Task: estimate the HSE06 on r²SCAN geometries result for an O atom (neighbours Ga at 1.85 Å (which has 3 O), Ga at 1.88 Å (4 O), In at 2.16 Å (5 O); 3.07 Å from the defect) at an O vacancy (charge +1; the missing O was bonded to 1 In and 2 Ga; nearest metals Ga at 1.9 Å, In at 2.2 Å, Ga at 2.6 Å, Zn at 3.2 Å and Zn at 3.3 Å) in a-InGaZnO4 at a low density of 4.75 g/cm³ (remark: not checked against measurements; a learned potential made the glass; this form is never the stable one in HSE06).
Answer: isotropic ¹⁷O hyperfine coupling -65.2 MHz, principal ¹⁷O hyperfine value (smallest in size) -56.6 MHz, principal ¹⁷O hyperfine value (middle in size) -57.0 MHz and principal ¹⁷O hyperfine value (largest in size) -82.0 MHz